Calculated properties

| Crystal | Space group | Functional | Result |
|---|---|---|---|
| tetragonal Cs4HgCl6 | P4/mnc | r2SCAN+rVV10 | electric field gradient V_zz at Cs -6.54 ×10²¹ V/m²; EFG asymmetry (Cs) 0.36; absolute value of the nuclear quadrupole coupling constant of cesium 0.543 MHz; frequency of the uppermost Cs NQR line 0.115 MHz |
| CsBaTaSe4 | P21/m | r2SCAN+rVV10 | electric field gradient V_zz at Cs 3.23 ×10²¹ V/m²; EFG asymmetry (Cs) 0.23; absolute value of the nuclear quadrupole coupling constant of cesium 0.268 MHz; frequency of the uppermost Cs NQR line 0.057 MHz; electric field gradient V_zz at Ba -6.46 ×10²¹ V/m²; EFG asymmetry (Ba) 0.89 |
| monoclinic CsNaZnI4 | P21/m | r2SCAN+rVV10 | electric field gradient V_zz at Cs -3.21 ×10²¹ V/m²; EFG asymmetry (Cs) 0.64; absolute value of the nuclear quadrupole coupling constant of cesium 0.266 MHz; frequency of the uppermost Cs NQR line 0.055 MHz; electric field gradient V_zz at Na -0.60 ×10²¹ V/m²; EFG asymmetry (Na) 0.24 |
| orthorhombic Ba2Pd2Ga | Immm | r2SCAN | electric field gradient V_zz at Ba -10.8 ×10²¹ V/m²; EFG asymmetry (Ba) 0.31; absolute value of the nuclear quadrupole coupling constant of barium 61.4 MHz; frequency of the uppermost Ba NQR line 31.2 MHz; electric field gradient V_zz at Pd 7.67 ×10²¹ V/m²; EFG asymmetry (Pd) 0.86 |
| monoclinic Tl3Cr2USe6 | C2/m | r2SCAN+rVV10 | electric field gradient V_zz at Cr -0.44 ×10²¹ V/m²; EFG asymmetry (Cr) 0.24; absolute value of the nuclear quadrupole coupling constant of chromium 1.58 MHz; frequency of the uppermost Cr NQR line 0.798 MHz |
| cubic Rh3ZnC | Pm-3m | r2SCAN | electric field gradient V_zz at Rh -0.33 ×10²¹ V/m²; EFG asymmetry (Rh) 0.00; electric field gradient V_zz at Zn 0.00 ×10²¹ V/m²; electric field gradient V_zz at C 0.00 ×10²¹ V/m² |
| LaYGa2 | P4/mmm | r2SCAN | electric field gradient V_zz at Ga 0.06 ×10²¹ V/m²; EFG asymmetry (Ga) 0.00; absolute value of the nuclear quadrupole coupling constant of gallium 0.240 MHz; frequency of the uppermost Ga NQR line 0.120 MHz |
| monoclinic BaAg2SiTe3S | Cm | r2SCAN+rVV10 | electric field gradient V_zz at Ag 9.00 ×10²¹ V/m²; EFG asymmetry (Ag) 0.12; electric field gradient V_zz at Ba 1.93 ×10²¹ V/m²; EFG asymmetry (Ba) 0.32; absolute value of the nuclear quadrupole coupling constant of barium 11.0 MHz; frequency of the uppermost Ba NQR line 5.61 MHz |
| monoclinic C6H8NO3P | P21 | r2SCAN+rVV10 | electric field gradient V_zz at P 3.25 ×10²¹ V/m²; EFG asymmetry (P) 0.07; electric field gradient V_zz at N 3.40 ×10²¹ V/m²; EFG asymmetry (N) 0.22; absolute value of the nuclear quadrupole coupling constant of nitrogen 1.68 MHz; frequency of the uppermost N NQR line 1.35 MHz |
| triclinic C19H15NO2S | P-1 | r2SCAN+rVV10 | electric field gradient V_zz at N -8.41 ×10²¹ V/m²; EFG asymmetry (N) 0.23; absolute value of the nuclear quadrupole coupling constant of nitrogen 4.16 MHz; frequency of the uppermost N NQR line 3.36 MHz; electric field gradient V_zz at S 5.69 ×10²¹ V/m²; EFG asymmetry (S) 0.12 |
| trigonal Sr3Fe3TaSi2O14 | P321 | r2SCAN+U | electric field gradient V_zz at Ta -11.7 ×10²¹ V/m²; EFG asymmetry (Ta) 0.03; absolute value of the nuclear quadrupole coupling constant of tantalum 900 MHz; frequency of the uppermost Ta NQR line 193 MHz; electric field gradient V_zz at Si -2.79 ×10²¹ V/m²; EFG asymmetry (Si) 0.01 |
| monoclinic Li4Ca3Cr2N6 | C2/m | r2SCAN | electric field gradient V_zz at Li 0.19 ×10²¹ V/m²; EFG asymmetry (Li) 0.67; absolute value of the nuclear quadrupole coupling constant of lithium 0.179 MHz; frequency of the uppermost Li NQR line 0.096 MHz; electric field gradient V_zz at Cr -2.78 ×10²¹ V/m²; EFG asymmetry (Cr) 0.51 |